Simulation summary

- Ti₄In in Immm, No. 71: v2-sregTM electronic density of states near the Fermi level (within about 0.4 eV) 1.242 states/eV per atom
- Fe₃Ni in C2/m, No. 12: DFT-PBEsol electronic density of states near the Fermi level (within about 0.4 eV) 1.368 states/eV per atom, spin polarization P close to the Fermi level 1.79 %, maximum site-projected spin moment 2.271 μ_B
- scandium antimonide (ScSb) in P6₃/mmc, No. 194: rVV10 electronic density of states near the Fermi level (within about 0.4 eV) 0.255 states/eV per atom
- zinc selenide (ZnSe) in Fm3̄m, No. 225: v2-sregTM electronic density of states near the Fermi level (within about 0.4 eV) 0.314 states/eV per atom
- ordered Cd₀.₅Hg₀.₅As₂ in F222, No. 22: DFT-PBEsol electronic density of states near the Fermi level (within about 0.4 eV) 0.129 states/eV per atom
- Pt2CuIn in I4/mmm: DFT (LDA) electronic density of states near the Fermi level (within about 0.4 eV) 0.287 states/eV per atom
- CoAgCu4 in Amm2, 1 + 1 superlattice: DFT-PBEsol electronic density of states near the Fermi level (within about 0.4 eV) 0.723 states/eV per atom, spin polarization P close to the Fermi level -52.23 %, maximum site-projected spin moment 1.485 μ_B
- CaCoAuSi2 in I-4m2: DFT (LDA) electronic density of states near the Fermi level (within about 0.4 eV) 0.668 states/eV per atom, spin polarization P close to the Fermi level -10.61 %, maximum site-projected spin moment 0.581 μ_B
- MoPt2-type VPt2 in Immm: DFT (LDA) electronic density of states near the Fermi level (within about 0.4 eV) 0.695 states/eV per atom
- TaTiNbMo₃ in P2/m, No. 10, 1 + 1 superlattice: v2-sregTM electronic density of states near the Fermi level (within about 0.4 eV) 0.981 states/eV per atom
- Mo2Ni3Pt3 in R-3m, 1 + 1 superlattice: DFT-HSE06 electronic density of states near the Fermi level (within about 0.4 eV) 0.455 states/eV per atom, spin polarization P close to the Fermi level 76.90 %
- TiNi₄ in R3̄m, No. 166: DFT-HSE06 (remark: doubtful: the cell isn't fully relaxed) electronic density of states near the Fermi level (within about 0.4 eV) 0.487 states/eV per atom, spin polarization P close to the Fermi level -12.04 %, maximum site-projected spin moment 0.976 μ_B
- Ru₂Ni₄Al₂C in P4/mmm, No. 123: TPSS electronic density of states near the Fermi level (within about 0.4 eV) 0.761 states/eV per atom
- Hf₃Zr₃CN in P3, No. 143, 1 + 1 superlattice: DFT (LDA) electronic density of states near the Fermi level (within about 0.4 eV) 0.805 states/eV per atom
- Mg₄ZnSiAl₄ in Pmma, No. 51, 2 + 2 superlattice: MS0 electronic density of states near the Fermi level (within about 0.4 eV) 0.370 states/eV per atom
- CoNiCu₂ in Imm2, No. 44: LDA (VWN) electronic density of states near the Fermi level (within about 0.4 eV) 1.070 states/eV per atom, spin polarization P close to the Fermi level -56.45 %, maximum site-projected spin moment 1.467 μ_B
- ErIrGe₃ in I4mm, No. 107: BEEF-vdW electronic density of states near the Fermi level (within about 0.4 eV) 1.146 states/eV per atom, spin polarization P close to the Fermi level -72.76 %, maximum site-projected spin moment 2.352 μ_B
- Ti₂RhAu₃ in P4mm, No. 99: rMS-RPBEl electronic density of states near the Fermi level (within about 0.4 eV) 0.599 states/eV per atom
- Ti₂GaC in R3m, No. 160: DFT-HSE06 electronic density of states near the Fermi level (within about 0.4 eV) 0.268 states/eV per atom
- ordered Cs₀.₅K₀.₅TlPb in P4mm, No. 99: DFT-r2SCAN electronic density of states near the Fermi level (within about 0.4 eV) 0.364 states/eV per atom
- Hf₂Al in Cmcm, No. 63: DFT-HSE06 electronic density of states near the Fermi level (within about 0.4 eV) 0.564 states/eV per atom
- Ca2LaGeN in P4/mmm: WC electronic density of states near the Fermi level (within about 0.4 eV) 0.098 states/eV per atom
- MnCo in Cmcm: revTPSS electronic density of states near the Fermi level (within about 0.4 eV) 1.209 states/eV per atom
- Hf₃Si in Pm3̄n, No. 223: DFT (LDA) electronic density of states near the Fermi level (within about 0.4 eV) 1.087 states/eV per atom
- TaAlSi in Pmn2₁, No. 31, 2 + 2 superlattice: LAK electronic density of states near the Fermi level (within about 0.4 eV) 0.289 states/eV per atom
- CaRhSiN in P4/nmm, No. 129: TPSS electronic density of states near the Fermi level (within about 0.4 eV) 0.175 states/eV per atom
- Pd2Pb2SeS in Pc, 2 + 2 superlattice: DFT-HSE06 electronic density of states near the Fermi level (within about 0.4 eV) 0.197 states/eV per atom
- YGaGe₂ in P4/mmm, No. 123: DFT-HSE06 electronic density of states near the Fermi level (within about 0.4 eV) 0.325 states/eV per atom, G_VRH 35.61 GPa, isotropic Young's modulus in the Voigt–Reuss–Hill (VRH) scheme 92.62 GPa, elastic stiffness c11 115.6 GPa, elastic stiffness c12 56.23 GPa, elastic stiffness c13 61.37 GPa
- ordered Cu₂GeSe₁.₅S₁.₅ in Pmm2, No. 25, 2 + 2 superlattice: DFT-PBEsol electronic density of states near the Fermi level (within about 0.4 eV) 0.174 states/eV per atom
- Au8CuAgIn2 in Pmmm, 1 + 1 superlattice: mBEEF electronic density of states near the Fermi level (within about 0.4 eV) 0.298 states/eV per atom
- Ga6N3P2As in Pm: DFT-PBEsol electronic density of states near the Fermi level (within about 0.4 eV) 0.039 states/eV per atom
- Zr₂CuAsP in P3m1, No. 156, 2 + 2 superlattice: DFT-r2SCAN electronic density of states near the Fermi level (within about 0.4 eV) 0.416 states/eV per atom